[r2SCAN+rVV10] tetragonal SrCuSn2Si (No. 107): density of states within about 0.2 eV of the Fermi energy = 0.197 states/eV per atom
[DFT (LDA)] orthorhombic TiNb3 (No. 71): density of states within about 0.2 eV of the Fermi energy = 1.471 states/eV per atom, mean Fermi speed = 3.723 10⁵ m/s
[OFR2] hexagonal TaGe2 (No. 181), lattice fixed to that of TaSi2 (remark: doubtful): density of states within about 0.2 eV of the Fermi energy = 0.338 states/eV per atom
[HISS] Hf2InC MAX phase (P63/mmc), at 16 GPa: density of states within about 0.2 eV of the Fermi energy = 0.186 states/eV per atom
[rVV10] trigonal TiHfTaSe6 (No. 156): density of states within about 0.2 eV of the Fermi energy = 0.402 states/eV per atom, VRH shear modulus G = 24.54 GPa, E_VRH = 60.75 GPa, elastic tensor component C11 = 112.2 GPa, elastic tensor component C12 = 25.80 GPa, elastic tensor component C13 = 13.77 GPa
[AM05] tetragonal YAsTe (No. 129), lattice fixed to that of ScAsTe: density of states within about 0.2 eV of the Fermi energy = 0.320 states/eV per atom
[hybrid DFT (HSE06)] Zr2SbS (R3m): density of states within about 0.2 eV of the Fermi energy = 0.472 states/eV per atom, mean Fermi speed = 5.706 10⁵ m/s
[DFT (r2SCAN)] Nb2BSb (P63/mmc), on the lattice of Nb2BAs: density of states within about 0.2 eV of the Fermi energy = 0.300 states/eV per atom
[SOGGA] hexagonal ZrGa2 (No. 191), [0001]–[11-20] shear strain: +4.5%: density of states within about 0.2 eV of the Fermi energy = 0.194 states/eV per atom, energy relative to the unstrained structure = 10.22 meV atom⁻¹, τ_shear = 4.235 GPa
[WC] cubic Ru2CuAl (No. 225): density of states within about 0.2 eV of the Fermi energy = 1.215 states/eV per atom, mean Fermi speed = 3.596 10⁵ m/s
[OFR2] rhombohedral NbTa2C2 (No. 166), lattice fixed to that of NbV2C2: density of states within about 0.2 eV of the Fermi energy = 0.285 states/eV per atom
[DFT (r2SCAN)] monoclinic Ag3BiTe4 (No. 12): density of states within about 0.2 eV of the Fermi energy = 0.368 states/eV per atom
[hybrid DFT (HSE06)] rhombohedral SrCu2Cd (No. 166): density of states within about 0.2 eV of the Fermi energy = 0.385 states/eV per atom, mean Fermi speed = 8.759 10⁵ m/s
[hybrid DFT (HSE06)] monoclinic Ba2SrSb2AsP3 (No. 8): density of states within about 0.2 eV of the Fermi energy = 0.096 states/eV per atom
[BEEF-vdW] tetragonal HfZrGe (No. 129): density of states within about 0.2 eV of the Fermi energy = 0.661 states/eV per atom
[vdW-DF3-opt1] rhombohedral Hf2CCd (No. 160), lattice fixed to that of Hf2CSn: density of states within about 0.2 eV of the Fermi energy = 0.599 states/eV per atom, mean Fermi speed = 3.319 10⁵ m/s